## single Re atom adsorbed on a suspended 2H-MoS2 monolayer
r2SCAN+rVV10 results
remark: the same atoms are lower as another defect; such values missed their lab check
(2+/+) defect level above the top of the valence band: -0.76 eV
(2+/+) defect level below the bottom of the conduction band: 2.53 eV
vacuum-referenced (+2/+1) charge transition level: -6.92 eV
(+/0) defect level above the top of the valence band: 0.55 eV
(+/0) defect level below the bottom of the conduction band: 1.21 eV
vacuum-referenced (+1/0) charge transition level: -5.61 eV

## amorphous indium gallium oxide with an atomic In:Ga ratio of 2:1, O atom (bonded to 2 In and 2 Ga; 3.00 Å from the defect) at an O vacancy holding one H (charge -1; as H on metal; the missing O was bonded to 2 In and 1 Ga; nearest metals Ga at 1.9 Å, In at 2.1 Å, In at 2.3 Å, In at 3.2 Å and Ga at 3.3 Å)
r2SCAN results
remark: not checked against measurements; a learned potential made the glass; metals trap two of the electrons, and in HSE06 such forms are almost never as stable as charge +1; without the cell's charged background, about 0.2 eV higher per unit of positive charge; with the core hole its sign may differ
O 1s binding energy shift without final-state effects, relative to the O average in the defect-free film: -0.03 eV
initial-state chemical shift of the O 1s XPS binding energy from the same atom's defect-free value: -0.27 eV

## Bi3SbTe6 in R-3m, interstitial Cr, an ordered alloy
r2SCAN+rVV10 results
remark: a lower state may be missing
number of unpaired electrons per defect of charge +3: 3
number of unpaired electrons per defect of charge +2: 4
number of unpaired electrons per defect of charge +1: 5
Cr site-projected magnetic moment inside the PAW augmentation sphere, defect charge +3: 3.14 μ_B
Cr site-projected magnetic moment inside the PAW augmentation sphere, defect charge +2: 3.41 μ_B
Cr site-projected magnetic moment inside the PAW augmentation sphere, defect charge +1: 3.63 μ_B

## an O vacancy near the interface of Al2O3 on In-terminated InAs(001), 4.5 Å into the amorphous Al2O3 from interface 2, the lower cation-terminated (001) face of InAs against Al2O3, at a site bonded to 3 Al
HSE06 results
remark: one site in one model; one charge is only metastable; includes a wider rearrangement of the stack; a nearby site is lower; a lower state of another sort isn't counted; a lower structure may be missing; this method missed its lab check
Fermi level above the amorphous Al2O3 VBM at which charge states +2 and 0 have equal formation energy: 3.62 eV
separation between the amorphous Al2O3 conduction-band edge and the +2/0 trap level, E_C − E_t: 1.82 eV